* AlPd2Zr2Sb [I-42d]: DFT-PBEsol incompressibility 131 GPa
* Au2Zr, (110) slab, roughly 10 Å in thickness, outermost Au sites occupied by Ag: DFT-PBEsol E_vac − EF 4.43 eV
* Cd5MgTe6 [P-4m2], Sb-on-Te substitution (site 1 of 3), 1 of 12 replaced: DD-PBE0 (remark: doubtful: the moment doesn't fit the electron count, so bands are partly filled on this k-mesh) theoretical E_gap (HOMO-LUMO) 0.000 eV, net μ_spin per cell 0.500 μB, highest spin moment of any atom 0.176 μB
* PdIrNb2, (110) slab, around 8 Å in thickness: DFT-PBEsol near-Fermi-level density of states (DOS, window half-width ≈ 0.2 eV) 0.912 states/eV per atom
* ZnRbP [P-6m2], (11-20) surface plane, thickness t = 12.2 Å: SG4 CBM depth below vacuum 1.97 eV
* TiZrGe2O8 [I-4]: DFT-r2SCAN arithmetic mean of the Voigt and Reuss shear moduli 81.06 GPa, Young's modulus (Voigt–Reuss–Hill average) 216.8 GPa, enthalpy of mixing ΔH_mix from the I41/a end members ZrGeO4 and TiGeO4 18.07 meV/atom, ν_VRH 0.337, vL (polycrystal) 7.590 km s⁻¹, polycrystalline transverse sound velocity 3.764 km s⁻¹
* Hf3CdHg2Ga6 [C2/m]: DFT-r2SCAN enthalpy of formation -0.25 eV/atom
* ordered AlAs0.4Sb0.6 [R3m], (11-20) surface plane, thickness t = 6.3 Å: SOGGA ionisation energy 5.02 eV
* Cd3MgS3Se [P1], Cu-on-Cd substitution (next to 3 S and 1 Se), 1 of 12 replaced: DFT-r2SCAN substitution energy 1.69 eV
* carbon nitride imide (HC2N3), (110) surface plane, thickness t = 11.6 Å: DFT-HSE06 film thickness (nucleus to nucleus) 10.25 Å, shortest interatomic distance 1.021 Å
* MnTeMoO6, freestanding sheet: DFT-r2SCAN CBM depth below vacuum 4.77 eV
* MgZnAl [P-62m], Cd substituting for Mg, 16.7% Cd: DFT-r2SCAN lattice parameter a 6.786 Å, unit-cell parameter c 3.977 Å, average bond length at the dopant site (11 nearest neighbors) 2.992 Å, change in cell volume per atom 0.585 %
* Nb2O2F3 [C2/c]: SOGGA (remark: doubtful: it includes the strain energy of another functional's geometry) enthalpy of formation -2.75 eV/atom
* Co2RhFe [I-4m2]: PBEsol+DMFT max. long-lived d moment (PM state) 2.154 μB, largest instantaneous d-shell moment m_inst 2.580 μB
* indium(II) sulfide (InS), Ga-on-In substitution in a sheet, 1 of 18 replaced: DFT-PBEsol substitution energy -0.17 eV
* GaPd8Ge2 [Immm], (001) surface plane, thickness t = 11.6 Å: MS1 E_vac − EF 4.80 eV
* IrLi2Na2O4 [C2/m]: r2SCAN+rVV10 highest spin moment of any atom 0.538 μB
* Zn3Ni2Ti2 [R-3m], Co-on-Ni substitution, 1 of 8 replaced: DFT-r2SCAN substitution energy 0.31 eV
* NbHf4C4 [I4/m], neutral interstitial Ne, 36 atoms per supercell: PBEsol+DMFT max. long-lived d moment (PM state) 0.169 μB, largest instantaneous d-shell moment m_inst 1.699 μB
* CuLi4NCl2 [Immm], (100) surface plane, thickness t = 7.2 Å: DFT-PBEsol ionisation energy 3.39 eV
* Cd8SeTe7 [P3m1]: DFT-PBEsol theoretical width of the largest electronic gap close to EF 0.452 eV, theoretical E_gap (HOMO-LUMO) 0.452 eV
* Ni8Co4FeMn [Cm]: DFT-PBEsol enthalpy of formation 0.02 eV/atom
* B2 ruthenium monoaluminide, Cu-on-Al substitution, 1 of 16 replaced: MS-B86bl near-Fermi-level density of states (DOS, window half-width ≈ 0.4 eV) 0.794 states/eV per atom
* PNO [I212121], neutral P vacancy, 48-atom cell, from the pure elements: MACE-MPA-0 (machine-learned potential) defect formation energy 7.66 eV
* BiIr2O6 [P-31m]: r2SCAN+rVV10 (remark: not the ground state) near-Fermi-level density of states (DOS, window half-width ≈ 0.4 eV) 0.471 states/eV per atom, spin polarization near EF -41.59 %, highest spin moment of any atom 0.582 μB
* NbTlBa2O6 [R-3]: DD-RSH-CAM theoretical width of the largest electronic gap close to EF 4.588 eV, theoretical E_gap (HOMO-LUMO) 4.588 eV
* HfMg2O4 [C2/m]: rev-vdW-DF2 (remark: doubtful: it includes the strain energy of another functional's geometry) enthalpy of formation -3.23 eV/atom
* ordered Hf0.75Ti0.25Te2, Se-on-Te substitution (next to 3 Hf) in a sheet, 1 of 24 replaced: DFT (LDA) (remark: doubtful: it includes the strain energy of another functional's geometry) substitution energy -0.90 eV
* SnInPt2Ba [P2_1/m], (010) surface plane, thickness t = 4.7 Å: DFT-HSE06 (remark: doubtful: it includes the strain energy of another functional's geometry) surface formation energy 0.68 J m-2
* RuCs4O4 [I4/m], (001) surface plane, thickness t = 8.8 Å: DFT-PBEsol (remark: not the ground state) CBM depth below vacuum 1.75 eV
* SnIrCa [P-62m]: r2SCAN+SOC cell volume per atom 21.4 A^3/atom
* silver(I) tricyanomethanide (AgC4N3) [Ima2]: rev-vdW-DF2 theoretical width of the largest electronic gap close to EF 3.358 eV, theoretical E_gap (HOMO-LUMO) 3.358 eV